| compound | symmetry | case | functional | result |
|---|---|---|---|---|
| In3Ga5Se8 | Cm | sheet, 2 layers | PBE0@PBE | calculated direct band gap 2.600 eV |
| orthorhombic InCl | Cmcm | (100) surface plane, 8.6 Å film | rSCAN | E_vac − E_CBM 3.39 eV |